Calculated properties

We ran r2SCAN on La2Mg3Cu2 in C2/m and found that its shear modulus is 20.8 GPa, its Young's modulus is 54.6 GPa, its Poisson ratio is 0.31, its density is 4.76 g/cm³, its hydrostatic bulk modulus is 48.5 GPa and its universal anisotropy index is 1.6.